DFT results

Ga3Al2B10P15 [P1, triclinic] (dopants on mutually distant sites) was studied in DFT-PBEsol (remark: doubtful: the reference from which the result counts may be unsound), where its E(pair) − E(isolated defects) equals -0.061 eV.
In2Al2NP3 [Pmm2] was studied in hybrid DFT (HSE06), where its computed max. energy gap near EF equals 0.825 eV and its computed energy gap between occupied and unoccupied states equals 0.825 eV.
intermetallic BaPt4In6 [P-6m2, hexagonal] was studied in r2SCAN+SOC, where its D(E) averaged from about 0.4 eV below to about 0.4 eV above EF equals 0.345 states/eV per atom.
Within DFT (r2SCAN), a neutral Sn-on-Au antisite (9-fold site) in BaAu2AlSn [P4/nmm] (30-atom cell) (remark: doubtful: a label or description may not fit the structure that was computed) is found to have a D(E) averaged from about 0.4 eV below to about 0.4 eV above EF of 0.466 states/eV per atom.
A neutral vacancy on the Pd sublattice (site 1 of 3) in La2Pd4Ge3Si [P-4m2, tetragonal] (30-atom cell, μi = μi(pure element)) was studied in r2SCAN+SOC (remark: doubtful: it includes the strain energy of another functional's geometry), where its ΔEf equals 1.8 eV.
The (010) surface of ScAlTa2O8 [Cmmm] (10.1 Å film) was studied in DFT (r2SCAN), where its surface formation energy equals 0.6 J/m^2.
Within LAK, a W substitutional on Cr in intermetallic MoCr4Pt [F-43m, cubic] (1 out of 16) is found to have a D(E) averaged from about 0.4 eV below to about 0.4 eV above EF of 0.865 states/eV per atom.
The (110) surface of Hf4CN3 [P4/mmm] (6.8 Å film) was studied in HSE12s (remark: doubtful: it includes the strain energy of another functional's geometry), where its surface formation energy equals 1.7 J/m^2.
Within hybrid DFT (HSE06), a (11-20) slab of beryllium zinc sulfide (BeZn4S5) [R3m, rhombohedral] (5.6 Å thick film) is found to have a computed VBM–CBM gap of 3.5 eV.
intermetallic Ru2Ni2Cu3 [R3m, rhombohedral] was studied in hybrid DFT (HSE06) (remark: doubtful: it includes the strain energy of another functional's geometry), where its formation energy per atom equals 0.2 eV atom⁻¹.
Within MGGAC, VHf3NbC5 [Imm2] is found to have a D(E) averaged from about 0.2 eV below to about 0.2 eV above EF of 0.281 states/eV per atom.
A Bi substitutional on Ta in intermetallic Ta3Sn [Pm-3n, cubic] (1 out of 24) was studied in r2SCAN+SOC, where its D(E) averaged from about 0.4 eV below to about 0.4 eV above EF equals 0.709 states/eV per atom.
a (110)-oriented cubic ZnO2 surface (8.6 Å thick film) was studied in LAK, where its ionization potential (IP) equals 5.7 eV.
Within DFT (LDA), LaVN2 [P3121] is found to have a D(E) averaged from about 0.4 eV below to about 0.4 eV above EF of 0.571 states/eV per atom.
A neutral vacancy on the O sublattice (site 4 of 5) in Cs2Se2O5 [P1, triclinic] (27-atom supercell) was studied in DFT-PBEsol, where its mean radial shift ⟨Δr⟩ of the defect's first neighbours (negative if inward) equals 0.068 Å and its max. displacement of host atoms equals 0.469 Å.
Within DFT-PBEsol, a C substitutional on N (next to 1 Nb, 3 Ta and 2 V) in tantalum niobium vanadium nitride (Ta2NbVN4) [Pmm2, orthorhombic] (1 out of 16) is found to have a substitutional energy of 1.9 eV.
A (11-20) slab of sodium silver thallium selenide (NaAg2TlSe2) [P-3m1, trigonal] (6.7 Å thick film) was studied in DFT (r2SCAN), where its surface formation energy equals 0.5 J/m^2.
A Sb substitutional on Ti in 1T-TiS2 (1 out of 9) was studied in MS0, where its computed energy gap between occupied and unoccupied states equals 0.000 eV.
intermetallic Y4PtCu3 [Pmm2, orthorhombic] was studied in DFT (r2SCAN), where its V/N equals 22 Å^3/atom.
A (100) slab of beryllium zinc sulfide (BeZnS2) [Pna21, orthorhombic] (6.2 Å thick film) was studied in HISS, where its computed minimum direct band gap equals 4.859 eV.
Within DFT (r2SCAN), a (001)-oriented intermetallic TiPt surface [Pnma, orthorhombic] (10.9 Å thick film) is found to have a work function Φ of 4.0 eV.
Within DFT (r2SCAN), niobium tin sulfide (Nb2Sn3S10) [C2/m, monoclinic] is found to have a computed VBM–CBM gap of 0.2 eV.
The (010) surface of Ag2Nb3Se6Te [Amm2] (5.1 Å film) was studied in hybrid DFT (HSE06), where its D(E) averaged from about 0.2 eV below to about 0.2 eV above EF equals 0.333 states/eV per atom.
MgMnIn4S8 [R3m] was studied in DFT-PBEsol (remark: not the ground state), where its D(E) averaged from about 0.4 eV below to about 0.4 eV above EF equals 0.120 states/eV per atom, its spin polarization around the Fermi energy equals 72.22 % and its maximum atom-resolved spin moment equals 4.234 Bohr magnetons.
Within DFT-PBEsol, a (10-10)-oriented intermetallic BaSr surface [P-3m1, trigonal] (7.4 Å thick film) is found to have a work function Φ of 2.5 eV.
S substituting for Bi (8-fold site) in RuBi2O6 [C2/m] (1 in 8) was studied in PET-OMat-S (machine-learned potential), where its substitutional energy equals 0.9 eV.
A slab cut parallel to the (100) plane of potassium gold bromide (KAuBr3) (thickness: approx. 11 Å, indexing: ordered cell, substitution: Cl for outermost Br) was studied in DFT-PBEsol, where its ionization potential (IP) equals 5.4 eV.
Within optB88-vdW, neutral antisite Sb on the Pd sublattice (next to 3 Mg, 7 Pd and 2 Sb) in magnesium palladium antimonide (MgPd4Sb) [C2/m, monoclinic] (36-atom cell, μi = μi(pure element)) (remark: doubtful: it includes the strain energy of another functional's geometry) is found to have a ΔEf of 1.4 eV.
a (110)-oriented intermetallic Hf2MoIn surface [P4/mmm, tetragonal] (7.2 Å thick film) was studied in DFT (r2SCAN), where its average nearest-neighbor distance equals 2.851 Å, its height difference between the highest and lowest nuclei in the film equals 5.281 Å and its shortest interatomic distance equals 2.777 Å.
YbH2O2Cl [P21/m, monoclinic] was studied in r2SCAN+rVV10, where its D(E) averaged from about 0.4 eV below to about 0.4 eV above EF equals 1.984 states/eV per atom.
Within DFT-PBEsol, a (10-11) slab of manganese germanide (Mn3Ge2) [R-3m, rhombohedral] (8.4 Å thick film) (remark: doubtful: the cells may be in different spin or electronic states, so their differences needn't come from the stated change) is found to have a D(E) averaged from about 0.2 eV below to about 0.2 eV above EF of 0.926 states/eV per atom, a spin polarization around the Fermi energy of 10.94 % and a maximum atom-resolved spin moment of 2.279 Bohr magnetons.
a (110)-oriented Cs2Ga2As2O surface [C2/m, monoclinic] (7.6 Å thick film) was studied in DFT (LDA), where its ionization potential (IP) equals 3.0 eV.